First-principles data

Within SevenNet-l3i5 (machine-learned potential), a neutral Ta-on-Li antisite defect (TaLi) in NaLiTa₂O₆ [R3, no. 146] (40-atom supercell, referenced to the pure elements) is found to have a defect formation energy of 3.75 eV.
Mo substituting for Nb (MoNb) in ScNbSi₄ [I4/mmm, no. 139] (1 out of 4) was studied in PET-OMAD-S (machine-learned potential), where its substitution energy equals 0.99 eV.
Within DFT (PBE), a neutral missing Bi atom (VBi) (site 2 of 2) in ScBi₂FeO₆ [R3, no. 146] (30-atom supercell, referenced to the pure elements) is found to have a defect formation energy of 3.65 eV.
HfSnS₂Se₂ [Pm, no. 6] was studied in r2SCAN meta-GGA (remark: doubtful: it includes the strain energy of another functional's geometry), where its energy of formation equals -1.01 eV per atom.
Cs2RbSn3Br9 [P-3m1] was studied in revPBE, where its hole mass (harmonic mean over directions) equals 0.074 m_e.
cubic perovskite CsSnI₃ was studied in DFT (PBEsol), where its energy of formation equals -1.11 eV per atom.
B₂NP [P3m1, no. 156] was studied in DFT (PBE), where its calculated band gap equals 0.45 eV.
Ge2Si3 [C2/m] was studied in DFT (PBE) (remark: doubtful: it includes the strain energy of another functional's geometry), where its energy of formation equals 0.02 eV per atom.